Formula	System	Functional	Remark	Result
thermal ALD of Rh on Rh(100) from Rh(CH2CHCH2)3, then O3, then H2	doses: 10 Pa for 2 s then 100 Pa for 10 s then 100 Pa for 10 s, with 5 s purges	a mean-field microkinetic model on RPBE//rev-vdW-DF2 (worse than guessing on published processes)	this model missed its lab check; the precursor already loosens a ligand as it lands; the model has no sink for the precursor's carbon, so any that stays limits growth; saturation is unsure, as dense layers rebuild the surface; etching; that may be false, as this functional puts deposition too far uphill; the outcome rests on a by-product's vapour pressure, which is very unsure; etching may be this functional's error	net growth per cycle (GPC) of Rh at 400 °C -1.5 atoms/nm²
thermal ALD of RhAl on Al/Rh-terminated RhAl(110) from RhH(PF3)4, then AlH3(N(CH3)3)	doses: 10 Pa for 2 s then 100 Pa for 10 s, with 5 s purges	a mean-field microkinetic model on rev-vdW-DF2 (worse than guessing on published processes)	this model missed its lab check; growth from the precursor alone may be false; saturation is unsure, as dense layers rebuild the surface; the cycles deposit an excess of the co-reactant's metal, with solid C favoured; the co-reactant alone keeps depositing its own metal	net growth per cycle (GPC) of Rh at 300 °C 0.016 atoms/nm²